First-principles data

When a (010) slab of orthorhombic Ti-Ta-W-Mo compound TiTaWMo [Cmm2] (6.8 Å film) is calculated with PBE, the work function is 4.42 eV.